MoO2Cl2 adsorbed on a full inhibitor layer of methanesulfonic acid (bound by MeSO3H → CH3SO3* + ½ H2; 5.6 per nm²), less one molecule per cell, on clean (100) surface of TiN (A = 1.78 nm² per cell) was studied in r²SCAN+rVV10 (remark: its electronic state is in doubt), where its shortest distance from the molecule's Mo to an inhibitor's O equals 2.11 Å, its shortest distance from the molecule's O to the surface's Ti equals 1.78 Å, its height of the precursor's Mo above the undisturbed layer's top heavy atom equals -0.1 Å and its net Bader charge of the adsorbed molecule equals -0.58 e.